Simulation summary

* Ba8Cr3N8 in C2/m: r2SCAN shifted to the HSE06 gap static index of refraction (electronic only) 3.63, ion-clamped dielectric constant 13.2, refractive index at a wavelength of 589 nm 2.83, long-wavelength Δn 0.585, 589 nm birefringence 0.385, photon energy at which the direct absorption coefficient reaches 1 μm⁻¹ 0.37 eV
* NiTi3Sb2P6O24 in R3: r2SCAN+U shifted to the HSE06 gap static index of refraction (electronic only) 1.82, ion-clamped dielectric constant 3.30, refractive index at a wavelength of 589 nm 1.39, long-wavelength Δn 0.036, 589 nm birefringence 0.607, photon energy at which the direct absorption coefficient reaches 1 μm⁻¹ 1.89 eV